Simulation summary

| compound | symmetry | system | functional | remark | result | expt. |
|---|---|---|---|---|---|---|
| CdSiMoO₆ | No. 149 | - | PBE0@PBE | - | calculated minimum direct band gap 4.666 eV | - |
| TiSiN₂O | No. 9 | in the unit cell of GeSiN₂O | GGA-PBE | without LO-TO splitting | highest optical phonon frequency at Γ 976 cm^-1 | - |
| Hf₂Ti₂Si₃Ge | No. 6 | - | WC | - | average DOS within approximately ±0.2 eV of the Fermi level 0.319 states/eV per atom | - |
| In₆AlP₄As₃ | No. 160 | - | WC | - | ΔHf -0.23 eV/atom | - |
| Ag3As | Pmm2 | -2% biaxial strain in the (001) plane | optB86b-vdW | - | average DOS within approximately ±0.2 eV of the Fermi level 0.315 states/eV per atom; mean Fermi speed 7.464 10⁵ m/s; elastic strain energy 4.247 meV per atom; avg. in-plane stress (+ = tension) -2.029 GPa | - |
| MnFe₂Pt₄Ni₅ | No. 25 | - | LDA | - | mean atomic volume 12.1 Å^3/atom | - |
| In₂ScBN₄ | No. 8 | - | MACE-MPA-0 (machine-learned potential) | - | lowest Γ-point phonon frequency excluding acoustic modes (imaginary reported as negative) -528.2 cm^-1 | - |
| ZrTa7C8 | P2/m | - | r²SCAN | - | mean atomic volume 11.3 Å^3/atom | - |
| Te-I | - | -2.4% equibiaxial strain in (0001) | PBE+D3 | - | calculated energy gap 0.00 eV | unstrained Te (P3121): band gap = 0.33 eV (298 K) |
| Mg4STe3 | P-4m2 | - | GGA-PBE | without LO-TO splitting | highest optical phonon frequency at Γ 306 cm^-1 | - |
| Zr₂Co₂₁C₆ | No. 225 | - | GGA-PBE | - | magnetic moment per atom 0.62 Bohr magnetons per atom | - |
| 4H-Ge | No. 194 | +2.25% equibiaxial strain in (0001) | LDA | - | avg. in-plane stress (+ = tension) 3.384 GPa | - |